First-principles data

Co2MnNiB2 (Fmm2), +1.5% shear strain between [001] and [100]
functional: DFT (PBEsol)
remark: without LO-TO splitting
highest optical phonon frequency at Γ: 562 cm-1

lanthanum copper sulfide (LaCuS<sub>2</sub>) (Pmma)
functional: vdW-DF2
remark: without LO-TO splitting
highest optical phonon frequency at Γ: 359 cm-1

beta-GaN, applied [110]–[001] shear of +4.5%
functional: PET-MAD-S 1.6 (machine-learned potential)
strain energy: 11.52 meV atom⁻¹
stress in shear: 7.206 GPa

Ba2HfS4 (I4/mmm)
functional: DFT (PBEsol)
remark: doubtful
ε(0): 42

AgBC<sub>4</sub>N<sub>4</sub> (P-43m)
functional: SevenNet-l3i5 (machine-learned potential)
volume per atom: 19 Å^3/atom

MgRuGa (I4mm)
functional: SevenNet-0 (machine-learned potential)
remark: without LO-TO splitting
highest optical phonon frequency at Γ: 294 cm-1

Ni-Hf compound NiHf (P2<sub>1</sub>/m)
functional: DFT (PBEsol)
lattice constant a: 3.212 angstrom
lattice parameter b: 4.026 angstrom
lattice constant c: 5.087 angstrom
volumetric mass density: 12.53 g/cm³
average nearest-neighbor distance ⟨d<sub>NN</sub>⟩: 2.609 angstrom
interaxial angle β in the conventional cell: 107.1 deg

K2SeCl4 (I4/mmm)
functional: hybrid DFT (HSE06)
lowest Γ-point phonon frequency excluding acoustic modes (imaginary reported as negative): 54.92 cm-1

SnVS<sub>3</sub>Se (P3m1), at the lattice parameters of SnTaS<sub>3</sub>Se
functional: rVV10
magnetic moment per atom: 0.2 μB/atom

indium gallium aluminum arsenide (InGa<sub>2</sub>AlAs<sub>4</sub>) (Pmm2), under biaxial strain of +0.8% in the (001) plane
functional: hybrid DFT (HSE06)
remark: without LO-TO splitting
highest optical phonon frequency at Γ: 370 cm-1

In4Se3S (R3m), +1% uniaxial strain along [11-20], other dimensions held
functional: rVV10
remark: without LO-TO splitting
highest optical phonon frequency at Γ: 242 cm-1

Mg-W-Pt compound MgWPt<sub>2</sub> (P4/mmm)
functional: SCAN+rVV10
remark: doubtful
avg. Fermi velocity v<sub>F</sub>: 6.174 10⁵ m/s

SnGe3O6 (R3)
functional: r2SCAN+rVV10
lattice constant a: 5.032 angstrom
volumetric mass density: 5.054 g/cm³
average nearest-neighbor distance ⟨d<sub>NN</sub>⟩: 1.932 angstrom
shortest Ge–X distance (X in the first shell): 1.903 angstrom
largest Ge–ligand distance in the first coordination shell: 1.977 angstrom

Ti-Ir-Pd-Al compound Ti<sub>3</sub>Ir<sub>2</sub>PdAl<sub>3</sub> (P-62m)
functional: SevenNet-l3i5 (machine-learned potential)
volume per atom: 15 Å^3/atom

CaYTeSe (R3m)
functional: DFT (r2SCAN)
volume per atom: 28 Å^3/atom

Zr-Ag-Cu compound ZrAgCu<sub>4</sub> (F-43m)
functional: vdW-DF-C09
density of states N(E) averaged over approximately E<sub>F</sub> ± 0.2 eV: 0.542 states/eV per atom

calcium platinum lead oxide (CaPtPb<sub>2</sub>O<sub>6</sub>) (Cmmm)
functional: MACE-MPA-0 (machine-learned potential)
remark: without LO-TO splitting
highest optical phonon frequency at Γ: 527 cm-1

Al-Cu compound AlCu (P6/mmm), +2.4% [1-100] uniaxial strain
functional: HSEsol
remark: doubtful: differences from other cells or methods may come from unequal k-meshes, smearings or other settings; without LO-TO splitting
highest optical phonon frequency at Γ: 354 cm-1

MgSc2O (R3m)
functional: MACE-MPA-0 (machine-learned potential)
arithmetic mean of the Voigt and Reuss shear moduli: 34.36 GPa
Young's modulus (Voigt–Reuss–Hill average): 90.33 GPa
elastic modulus C<sub>11</sub>: 167.4 GPa
elastic modulus C<sub>12</sub>: 73.61 GPa
elastic modulus C<sub>13</sub>: 32.78 GPa
elastic modulus C<sub>33</sub>: 132.2 GPa

Co-Pt-Ni compound CoPt<sub>2</sub>Ni<sub>2</sub> (I4mm)
functional: DFT (r2SCAN)
density of states N(E) averaged over approximately E<sub>F</sub> ± 0.2 eV: 1.024 states/eV per atom
spin polarisation in the vicinity of the Fermi level: -67.12 %
largest local magnetic moment (spin contribution): 2.151 μB

HfZr2S2Se2Te2 (Cm), -1.2% biaxial strain in the (001) plane
functional: HISS
calculated band gap: 0.0 eV

TiSnTe4 (I-4)
functional: LMBJ
calculated E<sub>g</sub>^dir: 0.697 eV

Rh5Au (P4/mmm)
functional: DFT (LDA)
enthalpy of formation: 0.1 eV atom⁻¹

Ca-Sc-Rh compound CaSc<sub>2</sub>Rh<sub>3</sub> (P4/mmm)
functional: hybrid DFT (HSE06)
enthalpy of formation: -1.0 eV atom⁻¹